1. HfZrO4 (Pc), W on Hf's site next to interstitial H, polar orthorhombic phase, Hf and Zr in alternate (001) planes, charge 0, C1 symmetry: PBEsol at r²SCAN's lattice d(H–W) at the defect 1.690 angstrom